{"formula": "tetragonal FePt3", "sg": "I4/mmm", "case": "under biaxial strain of +1.5% in the (001) plane, other dimensions fixed", "xc": "DFT (PBEsol)", "calculated bandgap [eV]": 0.00}
{"formula": "monoclinic NaHgSe", "sg": "C2/m", "case": "[001] axis strained uniaxially by -1%", "xc": "DFT (PBEsol)", "length of lattice vector a [angstrom]": 7.350, "length of lattice vector b [angstrom]": 5.373, "unit-cell parameter c [angstrom]": 8.323, "theoretical density [g/cm3]": 6.126, "mean nearest-neighbour distance [angstrom]": 2.631, "minimum distance from Hg to its nearest neighbors [angstrom]": 2.510}
{"formula": "tetragonal CaZnBiSb", "sg": "I4/mmm", "xc": "PET-OMat-S (machine-learned potential)", "Hill shear modulus [GPa]": 16.74, "Young's modulus (Voigt–Reuss–Hill average) [GPa]": 44.26, "C11 [GPa]": 69.19, "C12 [GPa]": 37.93, "C13 [GPa]": 30.71, "C33 [GPa]": 46.55}
{"formula": "monoclinic C20H12Cl2N4O4", "sg": "Cc", "xc": "PBEsol0", "calculated direct band gap [eV]": 3.086}
{"formula": "rock-salt mercury telluride", "sg": "Fm-3m", "xc": "DFT (PBEsol)", "density of states within about 0.2 eV of the Fermi energy [states/eV per atom]": 0.563, "avg. Fermi velocity vF [10⁵ m/s]": 8.803}
{"formula": "Sc5Sb4Se", "sg": "I4/m", "xc": "DFT (PBEsol)", "volume per atom [Å³/atom]": 23.5}
{"formula": "Mg2Y3Sn", "sg": "P-3m1", "xc": "DFT (r2SCAN)", "volume per atom [Å³/atom]": 26.7}
{"formula": "triclinic C12H8N2O4", "sg": "P-1", "case": "under an applied pressure of 1 GPa", "xc": "PBEsol+D3(BJ)", "me* [m₀]": 0.94}
{"formula": "trigonal Sn2C13Si", "sg": "P3m1", "xc": "DFT (r2SCAN)", "density of states within about 0.4 eV of the Fermi energy [states/eV per atom]": 0.131}
{"formula": "orthorhombic LaIrSn2", "sg": "Cmcm", "case": "constrained to the LaIrGa2 lattice", "xc": "optB88-vdW", "calculated bandgap [eV]": 0.00}
{"formula": "Ca2Pt2Hg", "sg": "Immm", "xc": "DFT (PBEsol)", "calculated bandgap [eV]": 0.00}
{"formula": "orthorhombic Al5P2AsSb2", "sg": "Imm2", "case": "under an applied pressure of 6 GPa", "xc": "DFT (PBEsol)", "calculated bandgap [eV]": 0.71}
{"formula": "As4Se2S3", "sg": "C2/c", "case": "-3.6% uniaxial strain along [100]", "xc": "HSE06+D3(BJ)", "calculated direct band gap [eV]": 1.395, "direction-averaged hole mass mh (harmonic mean) [m₀]": 0.388, "median of the energy distribution of optical transitions [eV]": 4.574}
{"formula": "cubic BaIn", "sg": "Pm-3m", "xc": "DFT (PBEsol)", "formation enthalpy [eV per atom]": -0.42}
{"formula": "tetragonal bismuth oxyselenide", "sg": "I4/mmm", "xc": "hybrid DFT (HSE06)", "optical absorption threshold at 10 per micron [eV]": 2.318, "R at 589 nm [%]": 37.28, "589 nm refractive index": 4.135, "optical extinction coefficient at a wavelength of 589 nm": 0.034, "193 nm refractive index": 1.564, "optical extinction coefficient at a wavelength of 193 nm": 2.651}
{"formula": "RbYO2", "sg": "R-3m", "case": "+2.25% shear strain between [11-20] and [1-100]", "xc": "DFT (PBEsol)", "total energy per atom referenced to zero strain [meV atom⁻¹]": 1.832, "shear stress component [GPa]": 1.555}